DFT results

crystal & symmetry & system & functional & computed max. energy gap near E$_F$ [eV] & computed energy gap between occupied and unoccupied states [eV] \\
\hline
Ge$_2$SiN$_4$ & Cc & neutral native nitrogen interstitial, 28-atom cell & LDA & 1.029 & 0.000 \\